Within r2SCAN meta-GGA, CaMnIrO4 (P2/m, #10) is found to have a mean interatomic distance between calcium and its 6 nearest neighbouring atoms of 2.370 angstrom and a mean interatomic distance between manganese and its 6 nearest neighbouring atoms of 2.063 angstrom. CaMn2Bi2 (P21/m, #11) was studied in r2SCAN meta-GGA (remark: not the ground state), where its mean interatomic distance between calcium and its 6 nearest neighbouring atoms equals 3.271 angstrom. Within r2SCAN meta-GGA, Li2CaY3S6 (C2/m, #12) is found to have a mean interatomic distance between calcium and its 6 nearest neighbouring atoms of 2.789 angstrom and a mean interatomic distance between lithium and its 6 nearest neighbouring atoms of 2.758 angstrom.